When Zn2BaO3 in Immm, orthorhombic (keeping the SrZn2O3 lattice) is calculated with DSH, the computed smallest valence-to-conduction band gap at the same k-point is 4.779 eV. We ran PBEsol on SrCa3Ge2O8 in Pm and found that its CBM effective mass is 0.38 mₑ. When Cd3MgS2Se2 in R3m, rhombohedral is calculated with HISS, the computed electronic band gap is 2.21 eV. When GeAs2Te4 in R-3m, rhombohedral ((0001)-plane biaxial strain: +1.2%) is calculated with HSE06, the computed electronic band gap is 0.40 eV. We ran SOGGA on GaCuPdIr in F-43m, cubic ((001)-plane biaxial strain: +2%) and found that its V/N is 13.4 Å3/atom. We ran BEEF-vdW on Ca3SrS4 in P4/mmm, tetragonal (remark: doubtful) and found that its CBM effective mass is 0.46 mₑ. When Sn3Mg5Se8 in R-3m, rhombohedral is calculated with r2SCAN, the density ρ is 4.930 g cm⁻³, the mean distance to the closest neighbouring atom is 2.807 Å, the unit-cell edge length a is 8.064 Å, the lattice parameter c is 19.91 Å and the mean distance between the magnesium site and the 6 closest atoms is 2.797 Å. We ran LDA on ZrLiKF6 in P312, trigonal and found that its K_0 is 34 GPa. When HfZr2MoN4 in Pmmm is calculated with AM05 (remark: doubtful: it includes the strain energy of another functional's geometry), the ΔH_f is -1.63 eV atom⁻¹. When CdCu2SiSeTe3 in Cm, monoclinic is calculated with HSE06, the computed electronic band gap is 1.26 eV. When HfZr2C2N in P-3m1, trigonal (keeping the Zr2NbC2N lattice) is calculated with LDA (VWN), the electronic DOS in a window of about ±0.2 eV centered on the Fermi energy is 0.175 states/eV per atom. When AlZnAsSe in R3m, rhombohedral ((0001)-plane biaxial strain: -1%) is calculated with r2SCAN, the computed smallest valence-to-conduction band gap at the same k-point is 2.025 eV.